Computed values

We ran r2SCAN on In2Al8P5Sb4As in Cm, #8 and found that its ρ_calc is 3.864 g/cm^3, its mean nearest-neighbor separation is 2.460 Å, its a-axis lattice constant is 21.53 Å, its cell parameter along the b axis is 4.132 Å, its c is 11.67 Å and its β angle of the conventional unit cell is 105.9 °. When a (110)-oriented surface of rock-salt TiN in Fm-3m, #225 (7.4-Å-thick slab) is calculated with PBEsol, the mean nearest-neighbor separation is 2.011 Å, the slab thickness between the outermost nuclei is 5.876 Å and the shortest interatomic distance is 1.964 Å. When a sheet of MoSSe in P63mc (3 layers) is calculated with r2SCAN+rVV10, the hole eff. mass (directional harmonic avg.) is 1.032 m_0. We ran PBE on the (110) surface of tetragonal WSi2 in I4/mmm (13.6 Å film) and found that its vacuum work function is 4.3 eV. In experiments on WSi2 (I4/mmm), the work function is 4.62 eV. We ran r2SCAN+rVV10 on ordered Sc0.25Al0.75N in Pm-3m, #221 and found that its E_mix (ref. ScN and AlN, both Fm-3m) is 192.7 meV atom⁻¹. We ran PBE+U on Rb2CrF6 in Fm-3m, #225 (remark: doubtful) and found that its DOS within ~0.4 eV of EF is 0.424 states/eV per atom and its spin polarization around the Fermi energy is 100 %. When In2Ga3AlN6 in Pm, #6 is calculated with HSE06, the computed band-gap energy is 1.7 eV. When a (11-20)-oriented surface of ordered Cd0.5Zn0.5Te in P3m1, #156 (6.7-Å-thick slab) is calculated with GLLB-SC, the computed band-gap energy is 3.2 eV. We ran PBEsol on a (001)-oriented surface of B1 PbSe (18.3-Å-thick slab) and found that its mean nearest-neighbor separation is 2.913 Å, its slab thickness between the outermost nuclei is 15.16 Å and its shortest interatomic distance is 2.868 Å. When the (100) surface of MnP in Pnma (7.8 Å film) is calculated with LDA (remark: doubtful), the DOS within ~0.2 eV of EF is 1.030 states/eV per atom. When α-Si3N4 is calculated with r2SCAN (remark: doubtful: it includes the strain energy of another functional's geometry), the ΔEf is -1.3 eV per atom. Experiment gives it a formation enthalpy of -828.9 kJ/mol (α). When the (110) surface of B2 ScAl in Pm-3m (16.6 Å film) is calculated with PBEsol, the vacuum work function is 3.8 eV.